{"compound": "Mg3S2Se", "space_group": "Immm", "system": "(010) surface, 5.3 Å film", "method": "GGA-PBEsol", "computed smallest direct gap [eV]": 2.502}
{"compound": "HgHI", "space_group": "P1", "system": "sheet, 1 layer", "method": "PBEsol+D3(BJ)", "computed smallest direct gap [eV]": 1.755}
{"compound": "LaZnPO(101) surface", "space_group": "P4/nmm", "system": "slab thickness = 10.9 Å", "method": "HSEsol+SOC", "computed smallest direct gap [eV]": 1.788, "measured": "bulk LaZnPO (P4/nmm): band gap 1.5 eV (approximate)"}
{"compound": "LiGeBiTe₃(112̄0) surface", "space_group": "P3m1", "system": "slab thickness = 4.3 Å", "method": "r2SCAN meta-GGA", "computed smallest direct gap [eV]": 1.545}